Formula, Symmetry, Case, Theory, Remark, Result
cubic Ca2RuH6, No. 225, -, SevenNet-0 (machine-learned potential), -, volume 10.5 Å3/atom
orthorhombic Ge5Si2C, No. 35, "neutral Cu interstitial, 32-atom cell, from the pure elements", LDA, doubtful: it includes the strain energy of another functional's geometry, formation energy E_f 0.94 eV
tetragonal Na5HCl4(100) surface, No. 139, 5.9 Å film, WC, -, electron affinity χ 1.40 eV
tetragonal ordered CdSn0.5Si0.5As2(100) surface, No. 82, 14.9 Å film, mBEEF, -, calculated min. direct gap 1.042 eV
monoclinic In2Al4P5Sb, No. 8, "neutral Al vacancy (site 2 of 4), 36-atom cell", DD-r2SCANH, -, calculated gap between the highest occupied and lowest unoccupied levels 0.721 eV; net spin magnetisation per cell 1 μB; highest spin magnetic moment among all atomic sites 0.341 μB
monoclinic LuScTa2O8, No. 3, -, GGA-PBEsol, -, bulk modulus B 161 GPa
cubic Ra2IrNiO6, No. 225, -, N12, "doubtful: the moment doesn't fit the electron count, so bands are partly filled on this k-mesh", calculated gap between the highest occupied and lowest unoccupied levels 0.000 eV
rhombohedral Hf2ZnC(11-20) surface, No. 166, 6.5 Å film, SG4, doubtful: it includes the strain energy of another functional's geometry, surface energy 2.54 J/m^2
trigonal Sc3HfSn2C2(11-20) surface, No. 156, 6.7 Å film, HSE, -, density of states N(E) averaged over approximately EF ± 0.2 eV 0.354 states/eV per atom
TaCrAlC, P63mc, "(10-10) surface, 10.3 Å film", HSE, -, calculated bandgap energy 0.00 eV
cubic rubidium hexaiodopalladate(111) surface, -, 19.1 Å film, BLYP, -, ionization potential 5.42 eV
tetragonal ordered Hf0.5Zr0.5TaSi, No. 107, -, rev-vdW-DF2, -, density of states N(E) averaged over approximately EF ± 0.2 eV 0.497 states/eV per atom
BaZnO2, Pna21, "(100) surface, 6.3 Å film", GAM, -, ionization potential 3.23 eV
monoclinic Au3InAl(001) surface, No. 11, 16.1 Å film, r²SCAN, -, surface energy 0.59 J/m^2
rhombohedral Ra2AsI, No. 166, -, LDA, doubtful, reciprocal of the direction-averaged inverse hole effective mass 1.500 m0
monoclinic Y2Pd6PS7, No. 8, close pair, r²SCAN, -, closest separation of the P atom pair 3.354 Å
rhombohedral Ru2IrCo2, No. 160, -, optB86b-vdW, -, density of states N(E) averaged over approximately EF ± 0.4 eV 1.359 states/eV per atom; spin polarisation of the electronic states near the Fermi level -5.45 %; highest spin magnetic moment among all atomic sites 1.072 μB
rhombohedral InGa4Al2As7, No. 160, "neutral Al-on-As antisite defect (site 5 of 7), 42-atom cell", HLE17, "doubtful: the moment doesn't fit the electron count, so bands are partly filled on this k-mesh", net spin magnetisation per cell 1.843 μB; highest spin magnetic moment among all atomic sites 0.151 μB
rhombohedral Y8GeP3Te4, No. 166, "neutral native Y interstitial, 32-atom cell", r²SCAN, -, maximum host-atom displacement 0.401 Å
orthorhombic platinum silicide(110) surface, -, 6.1 Å film, HISS, -, density of states N(E) averaged over approximately EF ± 0.2 eV 0.289 states/eV per atom
monoclinic Sr3Pt7Au2, No. 12, "Ag-on-Au substitution, 1 in 6", vdW-DF-cx, -, density of states N(E) averaged over approximately EF ± 0.4 eV 0.512 states/eV per atom
tetragonal Cs2OsCl5Br, No. 107, "S-on-Br substitution, 1 in 4", r²SCAN, -, substitution energy E_sub 0.83 eV
rhombohedral MnFe2Ni2(0001) surface, No. 166, 8.0 Å film, BEEF-vdW, -, density of states N(E) averaged over approximately EF ± 0.2 eV 1.058 states/eV per atom; spin polarisation of the electronic states near the Fermi level -74.52 %; highest spin magnetic moment among all atomic sites 3.301 μB
Au4Ag5In, C2/m, "(100) surface, 14.5 Å film", SG4, doubtful: it includes the strain energy of another functional's geometry, surface energy 1.19 J/m^2